Computed values

Within r²SCAN0, Sb2Te5 in No. 43 (remark: doubtful: it relaxed to a cell whose proportions differ from the given one's by over 8%) is found to have a calculated smallest direct gap of 2.340 eV.